{"compound": "Ba4IrS6", "space_group": "R-3c, rhombohedral", "method": "MN12-L", "reflectance at 589 nm [%]": 19.86, "refractive index at 589 nm": 2.600, "extinction coefficient at 589 nm": 0.130, "refractive index at 193 nm": 1.775, "extinction coefficient at 193 nm": 1.441}
{"compound": "ZrTiN2H2", "space_group": "P4mm, tetragonal", "method": "MS0", "reflectance at 589 nm [%]": 32.09, "refractive index at 589 nm": 3.536, "extinction coefficient at 589 nm": 0.504, "refractive index at 193 nm": 2.606, "extinction coefficient at 193 nm": 1.389}
{"compound": "Ti4NbVSi4", "space_group": "P4/m, tetragonal", "method": "revTPSS", "reflectance at 589 nm [%]": 51.07, "refractive index at 589 nm": 3.366, "extinction coefficient at 589 nm": 2.907, "refractive index at 193 nm": 1.954, "extinction coefficient at 193 nm": 2.415}
{"compound": "Sr2As3P3", "space_group": "Cm", "method": "DFT-PBEsol", "reflectance at 589 nm [%]": 42.78, "refractive index at 589 nm": 4.237, "extinction coefficient at 589 nm": 1.481, "refractive index at 193 nm": 1.470, "extinction coefficient at 193 nm": 2.366}
{"compound": "VMnNiGa", "space_group": "F-43m, cubic", "method": "DFT-r2SCAN", "reflectance at 589 nm [%]": 53.12, "refractive index at 193 nm": 1.474, "extinction coefficient at 193 nm": 1.923}
{"compound": "ZnAl5", "space_group": "P2/m, monoclinic", "method": "DFT-r2SCAN", "reflectance at 589 nm [%]": 87.06, "refractive index at 589 nm": 1.855, "extinction coefficient at 589 nm": 7.013, "refractive index at 193 nm": 0.116, "extinction coefficient at 193 nm": 2.336}
{"compound": "Li2RhGa", "space_group": "F-43m, cubic", "method": "DFT-r2SCAN", "reflectance at 589 nm [%]": 66.76, "refractive index at 589 nm": 1.692, "extinction coefficient at 589 nm": 3.621, "extinction coefficient at 193 nm": 1.033}
{"compound": "LiCu2AgCl4", "space_group": "I-4, tetragonal", "method": "r2SCAN0", "reflectance at 589 nm [%]": 8.078, "refractive index at 589 nm": 1.794, "extinction coefficient at 589 nm": 0.000, "refractive index at 193 nm": 2.074, "extinction coefficient at 193 nm": 0.090}
{"compound": "InAl4As2Sb3", "space_group": "Cm, monoclinic", "method": "DFT-PBEsol", "reflectance at 589 nm [%]": 40.24, "refractive index at 589 nm": 4.333, "extinction coefficient at 589 nm": 0.751, "refractive index at 193 nm": 0.866, "extinction coefficient at 193 nm": 2.263}
{"compound": "In2B2As3Sb", "space_group": "P1, triclinic", "method": "OFR2", "reflectance at 589 nm [%]": 41.54, "refractive index at 589 nm": 4.274, "extinction coefficient at 589 nm": 1.194, "refractive index at 193 nm": 1.140, "extinction coefficient at 193 nm": 2.507}
{"compound": "WMoSiGe3", "space_group": "Amm2, orthorhombic", "method": "DFT-r2SCAN", "reflectance at 589 nm [%]": 56.06, "refractive index at 589 nm": 6.217, "extinction coefficient at 589 nm": 2.125, "refractive index at 193 nm": 2.836, "extinction coefficient at 193 nm": 3.784}
{"compound": "Hf4IrAuSi4", "space_group": "P4/m, tetragonal", "method": "DFT-r2SCAN", "reflectance at 589 nm [%]": 49.19, "refractive index at 589 nm": 3.538, "extinction coefficient at 589 nm": 2.695, "refractive index at 193 nm": 2.189, "extinction coefficient at 193 nm": 2.359}